{"compound": "normally bonded Si-Si pair near the interface between SiO2 and the (001) face of Si0.5Ge0.5 constrained to the Si in-plane lattice parameter", "system": "1.4 Å into the Si0.5Ge0.5 from interface 1, at a site bonded to 1 Ge + 1 O + 2 Si", "method": "HSE06", "remark": "one site in one model; shallow levels aren't counted", "stable charge state across the Si0.5Ge0.5 band gap [e]": 0.00}